First-principles data

Crystal & Space group & Theory & Bulk modulus [GPa] \\
\hline
ScTi$_{2}$N$_{3}$ & P$\bar{3}$m1, No. 164 & PBEsol & 270 \\
Bi8RuSb3S16Br4 & C2/m & r2SCAN+rVV10 & 47 \\